tetragonal CdGa₂SiP₄ in No. 82, temperature: 300 / Boltzmann equation in r2SCAN / mean lattice thermal conductivity in r2SCAN at 300 K: 20.2 W/(m K) / lattice thermal conductivity in its worst direction at 300 K by the Boltzmann equation in r2SCAN: 17.80 W/(m K) / ratio of the best direction's lattice thermal conductivity to the worst's at 300 K by the Boltzmann equation in r2SCAN: 1.21 / mean width of the phonons, as a share of their frequency, at 300 K by the Boltzmann equation in r2SCAN: 0.72 % / share of the lattice thermal conductivity that is tunnelling between modes at 300 K by the Boltzmann equation in r2SCAN: 0.35 %
hexagonal Be₄SeO₇ in No. 186, temperature: 300 / Boltzmann equation in r2SCAN / mean lattice thermal conductivity in r2SCAN at 300 K: 49.2 W/(m K) / lattice thermal conductivity in its worst direction at 300 K by the Boltzmann equation in r2SCAN: 43.85 W/(m K) / ratio of the best direction's lattice thermal conductivity to the worst's at 300 K by the Boltzmann equation in r2SCAN: 1.18 / mean width of the phonons, as a share of their frequency, at 300 K by the Boltzmann equation in r2SCAN: 0.43 % / share of the lattice thermal conductivity that is tunnelling between modes at 300 K by the Boltzmann equation in r2SCAN: 0.80 %
tetragonal CsIO₃ in No. 108, temperature: 300 / Boltzmann equation in r2SCAN / mean lattice thermal conductivity in r2SCAN at 300 K: 0.82 W/(m K) / lattice thermal conductivity in its worst direction at 300 K by the Boltzmann equation in r2SCAN: 0.81 W/(m K) / ratio of the best direction's lattice thermal conductivity to the worst's at 300 K by the Boltzmann equation in r2SCAN: 1.03 / mean width of the phonons, as a share of their frequency, at 300 K by the Boltzmann equation in r2SCAN: 6.47 % / share of the lattice thermal conductivity that is tunnelling between modes at 300 K by the Boltzmann equation in r2SCAN: 26.29 %
tetragonal BaHg₂As₂ in No. 141, temperature: 300 / Boltzmann equation in r2SCAN / mean lattice thermal conductivity in r2SCAN at 300 K: 1.94 W/(m K) / lattice thermal conductivity in its worst direction at 300 K by the Boltzmann equation in r2SCAN: 1.04 W/(m K) / ratio of the best direction's lattice thermal conductivity to the worst's at 300 K by the Boltzmann equation in r2SCAN: 2.28 / mean width of the phonons, as a share of their frequency, at 300 K by the Boltzmann equation in r2SCAN: 1.84 % / share of the lattice thermal conductivity that is tunnelling between modes at 300 K by the Boltzmann equation in r2SCAN: 5.79 %
triclinic Cd₂Se₇O₁₆ in No. 1, temperature: 300 / Boltzmann equation in r2SCAN / mean lattice thermal conductivity in r2SCAN at 300 K: 0.65 W/(m K) / lattice thermal conductivity in its worst direction at 300 K by the Boltzmann equation in r2SCAN: 0.53 W/(m K) / ratio of the best direction's lattice thermal conductivity to the worst's at 300 K by the Boltzmann equation in r2SCAN: 1.49 / mean width of the phonons, as a share of their frequency, at 300 K by the Boltzmann equation in r2SCAN: 6.25 % / share of the lattice thermal conductivity that is tunnelling between modes at 300 K by the Boltzmann equation in r2SCAN: 52.53 %
orthorhombic YWB₄ in No. 55, temperature: 300 / Boltzmann equation in r2SCAN / mean lattice thermal conductivity in r2SCAN at 300 K: 42.1 W/(m K) / lattice thermal conductivity in its worst direction at 300 K by the Boltzmann equation in r2SCAN: 33.59 W/(m K) / ratio of the best direction's lattice thermal conductivity to the worst's at 300 K by the Boltzmann equation in r2SCAN: 1.65 / mean width of the phonons, as a share of their frequency, at 300 K by the Boltzmann equation in r2SCAN: 0.37 % / share of the lattice thermal conductivity that is tunnelling between modes at 300 K by the Boltzmann equation in r2SCAN: 0.58 %
Gd2Ge2O7 in Fd-3m, temperature: 300 / Boltzmann equation in r2SCAN (remark: without scattering by spins) / mean lattice thermal conductivity in r2SCAN at 300 K: 6.4 W/(m K) / lattice thermal conductivity in its worst direction at 300 K by the Boltzmann equation in r2SCAN: 6.37 W/(m K) / ratio of the best direction's lattice thermal conductivity to the worst's at 300 K by the Boltzmann equation in r2SCAN: 1.00
rock-salt CaTe in Fm-3m, temperature: 300 / Boltzmann equation in r2SCAN / mean lattice thermal conductivity in r2SCAN at 300 K: 10.0 W/(m K) / lattice thermal conductivity in its worst direction at 300 K by the Boltzmann equation in r2SCAN: 10.01 W/(m K) / ratio of the best direction's lattice thermal conductivity to the worst's at 300 K by the Boltzmann equation in r2SCAN: 1.00 / mean width of the phonons, as a share of their frequency, at 300 K by the Boltzmann equation in r2SCAN: 1.42 % / share of the lattice thermal conductivity that is tunnelling between modes at 300 K by the Boltzmann equation in r2SCAN: 0.51 %